Simulation summary

Formula	Case	Functional	Shortest Mo(adsorbate)-C(surface) bond length [angstrom]
MoO2Cl2 adsorbate on a clean TiC(100) substrate	molecular adsorbate, areal density 0.82 nm⁻²	vdW-DF2	1.90